optB88-vdW on rev-vdW-DF2 geometries predicts that an ordered monolayer of the phosphonic acid C11H25O3P (R-PO(OH)2 → RPO3H* + ½ H2, R = undecyl) on unmodified copper (111) (molecules packed at 3.64 per nm², 1 to a cell) (remark: this kind of calculation missed its lab check; such changes were mostly too negative; noisy by about 0.05 eV) has a ΔΦ of -1.01 eV.

rev-vdW-DF2 predicts that an ordered monolayer of the phosphonic acid C2H7O3P (R-PO(OH)2 → RPO3H* + H*, R = ethyl, H* on a surface anion) on bare (0001) surface of α-Al₂O₃ (molecules packed at 2.56 per nm², 1 to a cell) (remark: this kind of calculation missed its lab check; such changes were mostly too negative; protons moved, so the layer isn't quite the equation's product; includes a rearrangement of the surface) has a work function change upon coating (vacuum level shift, no band bending) of -0.47 eV.